DFT results

α-cristobalite SiO₂(101) with a single-silanol surface concentration of 4.9 × 10¹⁴ cm⁻², reaction O-InMe2* + O → O-InMe(CH2)* + OH (hydrogen abstraction by a radical; following O-H* + InMe3 → O-InMe2* + CH4; the grafted In is bonded to one O and one OH of the surface), in-plane supercell area of 1.63 nm² by r2SCAN+rVV10 (remark: not checked against measurements; no other adsorption site was searched) => adsorption energy before reaction (negative if bound) -0.44 eV